Calculated properties

compound	symmetry	case	theory	remark	result
Co₄NbTa	#166	ferromagnetic (112̄0) planes stacked antiferromagnetically	DFT (PBEsol)	doubtful	net spin moment 0.14 Bohr magnetons per atom
Au₂P₃	#12	+1.6% uniaxial deformation along [010]	DFT (PBEsol)	-	total energy per atom referenced to zero strain 1.585 meV atom⁻¹; uniaxial stress σ (positive in tension) 1.722 GPa